Calculated properties

1. Pt2HfS3Se3 (space group P3m1): rVV10 (remark: doubtful: the gap is so narrow that the bands may be inverted) average electron effective mass 0.41 m0
2. InB4N5 (space group Imm2): SCAN+rVV10 average electron effective mass 0.50 m0
3. RbBrF2 (space group P63/mmc): PBEsol average electron effective mass 1.08 m0
4. AlLi2BSe4 (space group I-4): PBEsol average electron effective mass 0.42 m0